DFT results

gallium phosphide (GaP), Sb dopant on a Ga site (Sb_Ga), charge -1, spin 1/2, about C3v symmetry, nucleus: P with 3 Ga at 2.33 to 2.34 Å, 2.99 Å from the atom with the most spin | HSE06 (remark: the isotropic part lacks core polarization) | A_iso(³¹P): 595 MHz | dipolar ³¹P hyperfine coupling T (A∥ = A_iso + 2T): 29.1 MHz